DFT results

SrAuP in #187 by v2-sregTM → calculated bandgap energy 0.00 eV
NbMo6 in R-3m by MACE-MPA-0 (machine-learned potential) → formation energy from the elements -0.06 eV per atom
ZnAu₂F₈ in #14, gallium replacing zinc (Ga_{Zn}), 1 in every 4 substituted by HSE06 → calculated largest eigenvalue gap in the neighborhood of the Fermi level 3.110 eV, calculated E_gap (HOMO-LUMO) 0.000 eV, total magnetic moment per cell 1 μB, largest on-site spin moment 0.146 μB
FrNaH₂ in #129, neutral hydrogen self-interstitial (Hᵢ), 32-atom cell, μi = μi(pure element) by BEEF-vdW (remark: doubtful: it includes the strain energy of another functional's geometry) → energy of formation 2.34 eV
Heusler ScCu2Ga in Fm-3m, (110) surface, 4.3 Å film by HSE06 → work function 3.70 eV
UAs₂ (uranium diarsenide) in #129 by PBEsol → DOS near EF (about ±0.2 eV) 1.735 states/eV per atom, spin polarization around the Fermi energy 74.63 %, largest on-site spin moment 1.217 μB; vs experiment: ordered moment = 1.6 μB (tetragonal, for U, neutron diffraction)
Ta₈Nb in #139 by r²SCAN+rVV10 → DOS near EF (about ±0.4 eV) 1.286 states/eV per atom
VRuAg₂ in #129, neutral vanadium on the ruthenium site, 32-atom cell, μi = μi(pure element) by PET-OMat-S (machine-learned potential) → energy of formation 0.69 eV